Calculated properties

| Formula | Space group | Case | experimental value | Method | Remark | Result |
|---|---|---|---|---|---|---|
| Zn2Pb2As3P | R3m | - | - | DFT (PBE) | doubtful: it includes the strain energy of another functional's geometry | enthalpy of formation 0.02 eV/atom |
| PbHgS2 | P-6m2 | - | - | vdW-DF-C09 | doubtful: it includes the strain energy of another functional's geometry | enthalpy of formation -0.21 eV/atom |
| titanium nitride (TiN) | - | -0.8% strain applied along the [111] axis | - | DFT (PBE) | - | DOS within ~0.2 eV of EF 0.424 states/eV per atom; Fermi-surface average of vF 7.001 10⁵ m/s; strain energy Es 0.787 meV per atom; longitudinal stress in uniaxial tension (+) or compression (−) -3.270 GPa |
| NiAs-type manganese selenide | - | +2% (0001) biaxial strain | - | PET-OMat-S (machine-learned potential) | without LO-TO splitting | highest optical phonon frequency at Γ 193 cm-1 |
| ordered MgBr1.5I0.5 | P3m1 | - | - | DFT (r2SCAN) | - | effective mass of electrons 0.30 m_e |
| molybdenum ditelluride (MoTe2) | - | ultrathin sheet, uniaxially strained by +1.5% along a shortest lattice vector | - | DFT-LDA | - | strain energy Es 1.156 meV per atom; σ2D (uniaxial, tensile positive) 0.668 N/m |
| Hf2SnSiO8 | P-1 | -1% biaxial strain in the (010) plane | - | PET-OMat-S+D3(BJ) (machine-learned potential) | - | cell volume per atom 11.1 Å^3/atom |
| Sr2HfTiO6 | P4/mmm | at 12 GPa | - | DFT-LDA | - | cell volume per atom 11.8 Å^3/atom |
| Ti3GeO8 | Cm | +3% (100) biaxial strain | - | PET-OMat-S+D3(BJ) (machine-learned potential) | - | cell volume per atom 11.6 Å^3/atom |
| orthorhombic germanium monosulfide | - | +3.6% biaxial (100) strain at constant perpendicular cell length | unstrained GeS (orthorhombic, Pnma): band gap = 1.65 eV (direct) | GW (G₀W₀@PBE) | - | theoretical E_gap 1.82 eV |
| Zr4Nb2C3N3 | P-3m1 | P-3m1 order with 33% unlike pairs | - | WC | - | DOS within ~0.4 eV of EF 0.293 states/eV per atom |
| ordered VSi0.5Ge0.5 | Pmmm | - | - | DFT-LDA | - | enthalpy of formation -0.25 eV/atom |
| Nd2FeO4 | I4/mmm | - | - | DFT (r2SCAN) | doubtful | DOS within ~0.2 eV of EF 0.623 states/eV per atom; spin polarization ratio near the Fermi energy 42.42 % |
| GePb2C2Sn | P3m1 | on the lattice of GeTa2C2Sn | - | DFT-LDA | - | average distance from each atom to its closest neighbor 2.150 angstrom; average distance from the Pb site to its first coordination shell 2.116 angstrom |
| ordered Sn0.5Ge0.5O2 | - | ultrathin sheet | - | PBE+D3(BJ) | - | lowest zone-center optical phonon frequency (negative if imaginary) 114.5 cm-1 |
| Nb5MoN6 | P-6m2 | - | - | DFT-LDA | - | lattice parameter a 2.935 angstrom; lattice constant c 16.38 angstrom; density 8.761 g cm⁻³; average distance from each atom to its closest neighbor 2.169 angstrom; minimum distance from N to its nearest neighbors 2.146 angstrom; maximum distance from N to its first-shell neighbors 2.191 angstrom |